| Compound | Space group | System | Functional | Remark | Result |
|---|---|---|---|---|---|
| Si$_{0.5}$Ge$_{0.5}$(001)-(2×1) at the Si in-plane lattice parameter (ε = −2.0%), otherwise clean | - | reaction BH* → B* + H* (decomposition of an adsorbed fragment; the group's H moves to a surface Ge atom that is bonded to its site) bridging neighbouring atoms of two dimers in one row (Si and Si), in-plane supercell area 2.36 nm² | r2SCAN+rVV10 | one random arrangement of the alloy; the reference surface relaxed to a lower form; the surface rearranged as it relaxed | H-Ge distance at the transition state (a bond that the reaction forms) 1.69 Å; B-H distance at the transition state (a bond that the reaction breaks) 1.71 Å; lower bound on the transition state's imaginary frequency 812 cm-1 |
| bare cubic TaN(100), distorted | - | C atom (bonded to O and 2 C) of intact adsorbed acetylacetone (enol), coverage 0.65 per nm² | PBEsol ΔSCF on r2SCAN+rVV10 geometries | not checked against measurements; the thin slab distorts; the surface is metastable, as it has a lower form; the slab is probably too thin, so it may be 0.4 eV off; at best metastable, as a reacted form is lower | core-level C 1s binding-energy shift (relative to C bonded to O and 2 C in gaseous Hacac, 1.25, 1.43 and 1.50 Å from its heavy neighbours, after adding the adsorbate-free surface's work function) -3.06 eV |
| OH⁻-mediated Ge–S bond scission in the GeS$_2$ model cluster GeH$_2$(OH)-SGeH$_3$ in water | - | 3 added explicit waters, c(etchant) = 1 mol/L, along the associative path | LC-ωPBE-D3(BJ)/SMD//B3LYP-D4 | this method missed its lab check; the change with temperature is unreliable | log10 of the Eyring rate per bond in s⁻¹ (80 °C, 1 mol/L of etchant) 3.9 |
| cubic silicon | Fd$\bar{3}$m | (111) cleavage through a layer of substitutional In on Si sites, Γ_In = 1.95 nm⁻² (1 per 4 primitive 2D cells), cell charge q = 0, cleaved between atomic planes spaced by 2.36 Å | DFT (r2SCAN) | - | traction (at a rigid opening of 2.2 Å) 2.68 GPa |
| a-In-Zn-O (cation ratio In:Zn = 1:2) | - | O atom (bonded to 4 Zn; 3.83 Å from the defect) at interstitial H (charge -1; as a hydroxyl; nearest metals Zn at 2.4 Å, In at 2.4 Å, In at 2.8 Å, Zn at 3.0 Å and In at 3.0 Å) | DFT (r2SCAN) | such values missed their lab check; a learned potential made the glass; it may ionize in a larger cell; metals trap two of the electrons, and in HSE06 such forms are almost never as stable as charge +1 | quadrupole coupling C_Q of ¹⁷O 3.77 MHz; field-gradient asymmetry η 0.57 |
| SiH3SiH2 adsorbed on Ir(111) precovered with 1.9 acac per nm² | - | 1.61 nm² cell, acac: acetylacetonate | optB88-vdW//rev-vdW-DF2 | the same calculation in rev-vdW-DF2 missed its lab check on clean surfaces; an adsorbed state may be short-lived; only a state on top of the layer, and a chemisorbed one may have been missed | formation energy (against SiH4(g) and H2(g)) 1.31 eV |
| non-crystalline In–Ga–Zn oxide with [In]:[Ga]:[Zn] = 3:1:2 | - | O atom (bonded to 3 In and 1 Zn; 3.56 Å from the defect) at interstitial H (charge -1; as H on metal; nearest metals In at 1.8 Å, Zn at 1.8 Å, In at 2.8 Å, Zn at 2.8 Å and Zn at 3.0 Å) | LAK on r2SCAN geometries | such values missed their lab check; a learned potential made the glass; usually not the lowest form at this charge; includes a lasting rearrangement of the glass | quadrupole coupling C_Q of ¹⁷O 1.99 MHz |
| OSG network (SiCOH) of composition Si$_{22}$C$_{22}$O$_{33}$H$_{66}$ with as many CH3 groups as silicon atoms | - | one NH3 molecule, at the minimum-energy site of one simulation cell, centre 2.46 Å from the closest atom of the guest-free glass, closest contact H···O = 2.27 Å | PBE0-D3(BJ) on r2SCAN+rVV10 geometries | not checked against measurements; the glass is a bond-switching model | solution energy (from the free gas, negative if bound) -0.36 eV |
| reaction Ti(N(CH3)2)(Cp)* → Ti(Cp)* + N(CH3)2* on Si-terminated C54-TiSi2(111) | - | - | harmonic transition-state theory on r2SCAN+rVV10//rev-vdW-DF2 | the same calculation in rev-vdW-DF2 missed its lab check on barriers | log10 of the forward rate constant in s⁻¹ (200 °C) 8.0; log10 of the forward rate constant in s⁻¹ (300 °C) 8.9; log10 of the forward rate constant in s⁻¹ (400 °C) 9.5; log10 of the backward rate constant in s⁻¹ (300 °C, per site at unit coverages) 3.6 |
| the head-to-tail 90° domain wall on (101) in polar orthorhombic (Pca21) Hf0.5Zr0.5O2 | - | a twin that exchanges a and c, by the operation (c,b,a), cations ordered in planes that alternate along b | r2SCAN+rVV10 | - | mean bond length of Hf (inside a domain) 2.144 Å; mean bond length of Zr (inside a domain) 2.160 Å; mean bond length of Zr (at the wall) 2.186 Å; mean bond length of Hf (at the wall) 2.137 Å; mean bond length of Zr (at the moving wall's transition state) 2.208 Å; mean bond length of Hf (at the moving wall's transition state) 2.150 Å |
| O-covered Mo(110) (0.50 ML, threefold sites, 2×1) | - | C atom (bonded to 3 H and C; C-C 1.52 Å; one of 2 alike) of intact adsorbed GaEt3, θ = 0.89 nm⁻² | r2SCAN+rVV10 | at best metastable, as a reacted form is lower | shortest bond length C-H 1.09 Å; longest bond length C-H 1.11 Å; height above the adsorbate-free surface's top heavy atom 2.2 Å |
| isolated slab with 6 metal-atom layers built from bulk ferroelectric Pca21 Hf$_{0.5}$Zr$_{0.5}$O$_2$ in the (010) orientation | - | polar along c, Hf and Zr ordered in alternate layers, after adsorption of 1 HCl on each face of the 27 Å² cell | r2SCAN+rVV10 | not checked against measurements; sensitive to the arrangement of H; the k-mesh can miss a band edge | electron affinity (from the bulk band edge, mean of both faces) 3.69 eV |
| α-cristobalite SiO2(101) with 4.9 single silanols per nm² | - | ordered monolayer of the silanetriol C4H12O3Si (O-H* + R-Si(OH)3 → O-Si(OH)2R* + H2O, R = butyl), 4.9 molecules per nm², 2 per cell | rev-vdW-DF2 | the silanes aren't cross-linked | number of gauche bonds in the tails 0 per cell; mean number of bonds to the surface 1 per molecule; mean bond length from the molecule's Si to the surface's O 1.69 Å |
| rhombohedral Al$_5$Mo | R$\bar{3}$c | Mo$_{\mathrm{Al}}$, crystallographic Al site with multiplicity 18 and Wyckoff letter e | RPBE + dilute-defect thermodynamics | not checked against measurements | effective formation energy at low temperature (stoichiometric crystal) 2.14 eV |
| gaseous MoCp(OMe) | - | name: (cyclopentadienyl)(methoxo)molybdenum | ωB97M-V//ωB97X-D3(BJ) | - | change in the cation's energy on relaxing from the neutral's geometry -0.24 eV; change in the anion's energy on relaxing from the neutral's geometry -0.02 eV |
| yttrium-doped GaN, hexagonal BN-like polymorph with planarity enforced, 8.33% cation-site doping | - | film constrained in plane to the (0001) net of the wurtzite phase, equibiaxial strain -3%, alloy modeled by one Ga$_{44}$Y$_4$N$_{48}$ SQS | DFT (LDA) | not checked against measurements | energy relative to the wurtzite film 617.3 meV per formula unit |